Compound; Symmetry; System; Theory; Result
Pt2SSe2Te; Cm; -; HSE06+D3(BJ); density of states within about 0.4 eV of the Fermi energy 0.174 states/eV per atom
Fe3Ni13 intermetallic; P-6m2; Co dopant on a Ni site (next to 12 Ni), on 1 of 39 sublattice sites; DFT-PBEsol; "density of states within about 0.4 eV of the Fermi energy 1.025 states/eV per atom; spin polarization P close to the Fermi level -58.88 %; net magnetic moment of the simulation cell (spin only) 50.47 μB; largest single-site spin moment (m_max) 2.835 μB"
AlB2-type VB2; P6/mmm; Ta substituting for V, 1 in 8; HSE12s; density of states within about 0.4 eV of the Fermi energy 0.283 states/eV per atom
hafnium zirconium titanium telluride (HfZrTiTe6); P3m1; Y dopant on a Hf site, on 1 of 4 sublattice sites; HSE06+D3(BJ); density of states within about 0.4 eV of the Fermi energy 0.203 states/eV per atom
CeFe2P2; I4/mmm; La substituting for Ce, 1 in 5; mBEEF; density of states within about 0.4 eV of the Fermi energy 0.958 states/eV per atom
Mg2TiRh4In; P4/mmm; neutral Ti vacancy, 32-atom cell; DFT-HSE06; density of states within about 0.4 eV of the Fermi energy 0.309 states/eV per atom
half-Heusler BiPtCe; -; Pd dopant on a Pt site, on 1 of 8 sublattice sites; DFT-PBEsol; "density of states within about 0.4 eV of the Fermi energy 2.621 states/eV per atom; spin polarization P close to the Fermi level 66.97 %; net magnetic moment of the simulation cell (spin only) 7.482 μB; largest single-site spin moment (m_max) 0.803 μB"
Au6Ag intermetallic; P4/mmm; Pt dopant on an Au site (12-fold site), on 1 of 24 sublattice sites; r2SCAN+SOC; density of states within about 0.4 eV of the Fermi energy 0.281 states/eV per atom
ZrCu5; P6/mmm; Ta substituting for Zr, 1 in 6; DFT-PBEsol; density of states within about 0.4 eV of the Fermi energy 0.697 states/eV per atom
Ca2Pd3AuSi4; P-4m2; Cu substituting for Au, 1 in 4; r2SCAN+SOC; density of states within about 0.4 eV of the Fermi energy 0.444 states/eV per atom
tantalum molybdenum nitride (TaMo7N8); Cm; O dopant on a N site (site 5 of 6), on 1 of 16 sublattice sites; DFT-PBEsol; density of states within about 0.4 eV of the Fermi energy 0.401 states/eV per atom
Mg2ZrRh intermetallic; P4mm; neutral vacancy on the Mg sublattice (13-fold site), simulation box of 32 atoms; DFT-r2SCAN; density of states within about 0.4 eV of the Fermi energy 0.646 states/eV per atom